Calculated properties

| Compound | Symmetry | System | Functional | E_f [eV per atom] |
|---|---|---|---|---|
| Co13Ni3 | Amm2 | - | DFT-r2SCAN | 0.0 |
| VAlB4 | P6/mmm | - | DFT-r2SCAN | -0.4 |
| Rb2HfO3 | Cmcm | - | DFT-r2SCAN | -2.7 |
| NiAu31Tl15PbSb4P28 | Pm | - | DFT (LDA) | -0.1 |
| Pt3Cu2 | P3m1 | - | DFT-r2SCAN | -0.1 |
| SmNb3O9 | Pna21 | - | DFT-r2SCAN | -3.1 |
| LiMg5Nb5O17(SO4) | P1 | no spin | r2SCANh | -2.8 |
| SrLaCuSe3 | Pnma | - | r2SCAN+rVV10 | -1.8 |